Simulation summary

Task: estimate the r²SCAN + SOC + Boltzmann transport with a constant mean free path result for Ni2ZrAl (Fm-3m) (r2SCAN structure) (remark: the same calculation in r2SCAN missed its lab check; the lattice has imaginary phonons at 295 K in one or more functionals).
Answer: ordinary R$_H$ (295 K, B → 0) 0.017 ×10⁻¹⁰ m³/C

Q: What does r²SCAN + Boltzmann transport with a constant relaxation time give for orthorhombic Sc-Ni-Sn compound ScNiSn (Pnma, orthorhombic) (r2SCAN-relaxed structure, b < a < c) (remark: this method missed its lab check on Hall coefficients for a constant mean free path; so anisotropic that a polycrystal's value can lie far from the mean)?
A: The weak-field ordinary Hall coefficient at 295 K with the magnetic field along the a axis is 7.44 ×10⁻¹⁰ m³/C, the ordinary R$_H$ (B ∥ b, B → 0, 295 K) is 0.915 ×10⁻¹⁰ m³/C, the ordinary Hall resistivity per unit field ρ$_H$/B at 295 K for weak B along c (negative for electron-like conduction) is 2.50 ×10⁻¹⁰ m³/C and the directional mean of the ordinary Hall coefficient for ω$_{cτ}$ ≪ 1 at 295 K (R$_H$ < 0 for electrons) is 3.62 ×10⁻¹⁰ m³/C.

Task: estimate the PBEsol + Boltzmann transport with electron-phonon scattering result for Heusler LuPd$_2$Sn (remark: the same calculation in r2SCAN missed its lab check on Hall coefficients for a constant mean free path).
Answer: ordinary R$_H$ (295 K, B → 0) 7.01 ×10⁻¹⁰ m³/C and 295 K carrier Hall mobility (phonon scattering only) 16 cm²/Vs

Task: estimate the r²SCAN + Boltzmann transport with a constant mean free path result for L12 Cu$_3$Au (Pm$\bar{3}$m, cubic) (crystal structure from r2SCAN) (remark: this method missed its lab check; the mean Hall coefficient's sign depends on the scattering that is assumed; the bands' parts of the mean Hall coefficient nearly cancel, so unequal scattering could change even its sign).
Answer: ordinary R$_H$ (295 K, B → 0) -0.023 ×10⁻¹⁰ m³/C

Task: estimate the HSE06 + Boltzmann transport with a constant relaxation time result for alpha-MoSi$_2$ (crystal structure from r2SCAN) (remark: the same calculation in r2SCAN missed its lab check on Hall coefficients for a constant mean free path).
Answer: weak-field ordinary Hall coefficient at 295 K with the magnetic field along the a axis -10.7 ×10⁻¹⁰ m³/C, ordinary Hall resistivity per unit field ρ$_H$/B at 295 K for weak B along c (negative for electron-like conduction) 74.2 ×10⁻¹⁰ m³/C and directional mean of the ordinary Hall coefficient for ω$_{cτ}$ ≪ 1 at 295 K (R$_H$ < 0 for electrons) 17.6 ×10⁻¹⁰ m³/C

Task: estimate the r²SCAN + SOC + Boltzmann transport with a constant relaxation time result for tetragonal LaAlGe (lanthanum aluminum germanide) (I4$_1$md, tetragonal) (crystal structure from r2SCAN) (remark: the same calculation in r2SCAN missed its lab check on Hall coefficients for a constant mean free path).
Answer: weak-field ordinary Hall coefficient at 295 K with the magnetic field along the a axis 9.08 ×10⁻¹⁰ m³/C, ordinary Hall resistivity per unit field ρ$_H$/B at 295 K for weak B along c (negative for electron-like conduction) 76.4 ×10⁻¹⁰ m³/C and directional mean of the ordinary Hall coefficient for ω$_{cτ}$ ≪ 1 at 295 K (R$_H$ < 0 for electrons) 31.5 ×10⁻¹⁰ m³/C

Q: What does LAK + Boltzmann transport with a constant relaxation time give for hexagonal Ni-Ga compound Ni$_2$Ga (P6$_3$/mmc, hexagonal) (crystal structure from r2SCAN) (remark: the same calculation in r2SCAN missed its lab check on Hall coefficients for a constant mean free path; the lattice has imaginary phonons at 295 K in one or more functionals; a component's sign depends on the scattering that is assumed; so anisotropic that a polycrystal's value can lie far from the mean)?
A: The weak-field ordinary Hall coefficient at 295 K with the magnetic field along the a axis is -0.464 ×10⁻¹⁰ m³/C, the ordinary Hall resistivity per unit field ρ$_H$/B at 295 K for weak B along c (negative for electron-like conduction) is 1.82 ×10⁻¹⁰ m³/C and the directional mean of the ordinary Hall coefficient for ω$_{cτ}$ ≪ 1 at 295 K (R$_H$ < 0 for electrons) is 0.296 ×10⁻¹⁰ m³/C.

Task: estimate the PBEsol + Boltzmann transport with a constant mean free path result for LuNi4As2 (P42/mnm) (r2SCAN structure) (remark: the same calculation in r2SCAN missed its lab check; the mean Hall coefficient's sign depends on the scattering that is assumed; so anisotropic that a polycrystal's value can lie far from the mean).
Answer: weak-field ordinary Hall coefficient at 295 K with the magnetic field along the a axis -2.11 ×10⁻¹⁰ m³/C, ordinary Hall resistivity per unit field ρ$_H$/B at 295 K for weak B along c (negative for electron-like conduction) 1.39 ×10⁻¹⁰ m³/C and directional mean of the ordinary Hall coefficient for ω$_{cτ}$ ≪ 1 at 295 K (R$_H$ < 0 for electrons) -0.944 ×10⁻¹⁰ m³/C

Task: estimate the r²SCAN + SOC + Boltzmann transport with a constant mean free path result for LiGe (I41/a) (r2SCAN structure) (remark: the same calculation in r2SCAN missed its lab check; its Fermi surface is small, so slight doping could change this greatly; a component's sign depends on the scattering that is assumed).
Answer: weak-field ordinary Hall coefficient at 295 K with the magnetic field along the a axis -47.4 ×10⁻¹⁰ m³/C, ordinary Hall resistivity per unit field ρ$_H$/B at 295 K for weak B along c (negative for electron-like conduction) -50.0 ×10⁻¹⁰ m³/C and directional mean of the ordinary Hall coefficient for ω$_{cτ}$ ≪ 1 at 295 K (R$_H$ < 0 for electrons) -48.3 ×10⁻¹⁰ m³/C

Task: estimate the PBEsol + Boltzmann transport with a constant mean free path result for La2Ir3Ge5 (Ibam) (r2SCAN structure, axes c < a < b) (remark: the same calculation in r2SCAN missed its lab check).
Answer: weak-field ordinary Hall coefficient at 295 K with the magnetic field along the a axis 3.37 ×10⁻¹⁰ m³/C, ordinary R$_H$ (B ∥ b, B → 0, 295 K) -0.914 ×10⁻¹⁰ m³/C, ordinary Hall resistivity per unit field ρ$_H$/B at 295 K for weak B along c (negative for electron-like conduction) 10.2 ×10⁻¹⁰ m³/C and directional mean of the ordinary Hall coefficient for ω$_{cτ}$ ≪ 1 at 295 K (R$_H$ < 0 for electrons) 4.23 ×10⁻¹⁰ m³/C

Q: What does PBEsol + Boltzmann transport with electron-phonon scattering give for LiGa (Fd-3m) (remark: the same calculation in r2SCAN missed its lab check on Hall coefficients for a constant mean free path)?
A: The ordinary R$_H$ (295 K, B → 0) is 58.8 ×10⁻¹⁰ m³/C and the 295 K carrier Hall mobility (phonon scattering only) is 160 cm²/Vs.

Task: estimate the r²SCAN + Boltzmann transport with a constant mean free path result for hexagonal La$_5$Pb$_3$P (lanthanum lead phosphide) (P6$_3$/mcm, hexagonal) (crystal structure from r2SCAN) (remark: this method missed its lab check; its Fermi surface is small, so slight doping could change this greatly; the mean Hall coefficient's sign depends on the scattering that is assumed; the bands' parts of the mean Hall coefficient nearly cancel, so unequal scattering could change even its sign).
Answer: weak-field ordinary Hall coefficient at 295 K with the magnetic field along the a axis 72.9 ×10⁻¹⁰ m³/C, ordinary Hall resistivity per unit field ρ$_H$/B at 295 K for weak B along c (negative for electron-like conduction) -267 ×10⁻¹⁰ m³/C and directional mean of the ordinary Hall coefficient for ω$_{cτ}$ ≪ 1 at 295 K (R$_H$ < 0 for electrons) -40.2 ×10⁻¹⁰ m³/C

Q: What does PBEsol + Boltzmann transport with a constant mean free path give for orthorhombic LiCa$_2$Ge$_3$ (lithium calcium germanide) (Pnnm, orthorhombic) (relaxed using the r2SCAN functional, c the shortest axis and b the longest) (remark: the same calculation in r2SCAN missed its lab check; so anisotropic that a polycrystal's value can lie far from the mean; numerically unsure, as it hardly conducts in one direction)?
A: The weak-field ordinary Hall coefficient at 295 K with the magnetic field along the a axis is 0.592 ×10⁻¹⁰ m³/C, the ordinary R$_H$ (B ∥ b, B → 0, 295 K) is 13.5 ×10⁻¹⁰ m³/C, the ordinary Hall resistivity per unit field ρ$_H$/B at 295 K for weak B along c (negative for electron-like conduction) is 9.59 ×10⁻¹⁰ m³/C and the directional mean of the ordinary Hall coefficient for ω$_{cτ}$ ≪ 1 at 295 K (R$_H$ < 0 for electrons) is 7.90 ×10⁻¹⁰ m³/C.

Q: What does PBEsol + Boltzmann transport with a constant mean free path give for tetragonal Hf-Ga compound Hf$_2$Ga (I4/mcm, tetragonal) (crystal structure from r2SCAN) (remark: the same calculation in r2SCAN missed its lab check)?
A: The weak-field ordinary Hall coefficient at 295 K with the magnetic field along the a axis is 0.101 ×10⁻¹⁰ m³/C, the ordinary Hall resistivity per unit field ρ$_H$/B at 295 K for weak B along c (negative for electron-like conduction) is 7.09 ×10⁻¹⁰ m³/C and the directional mean of the ordinary Hall coefficient for ω$_{cτ}$ ≪ 1 at 295 K (R$_H$ < 0 for electrons) is 2.43 ×10⁻¹⁰ m³/C.

Q: What does r²SCAN + SOC + Boltzmann transport with a constant mean free path give for cubic HfRuSb (hafnium ruthenium antimonide) (F$\bar{4}$3m, cubic) (crystal structure from r2SCAN) (remark: the same calculation in r2SCAN missed its lab check)?
A: The ordinary R$_H$ (295 K, B → 0) is 2.26 ×10⁻¹⁰ m³/C.

Task: estimate the r²SCAN + SOC + Boltzmann transport with a constant mean free path result for cubic La-Al compound La$_3$Al (Pm$\bar{3}$m, cubic) (crystal structure from r2SCAN) (remark: the same calculation in r2SCAN missed its lab check; the lattice has imaginary phonons at 295 K in one or more functionals).
Answer: ordinary R$_H$ (295 K, B → 0) -1.11 ×10⁻¹⁰ m³/C